According to HISS, V_O with 2 N substituting for 2 adjacent O, near the amorphous HfO2/amorphous In2O3 interface (1.0 angstroms inside the HfO2 (amorphous) from interface 1) (remark: one site in one model; one charge is only metastable; involves a charge at which two N have bonded as N2 or its anion; the defect moves or rebonds away from this site; a nearby site is lower; a lower state of another sort isn't counted; includes a wider rearrangement of the stack; an unsure charge correction; its depth differs with its charge; the same calculation in HSE06 missed its lab check) has a (+5/+4) charge transition level above the VBM of amorphous In2O3 of 5.04 eV.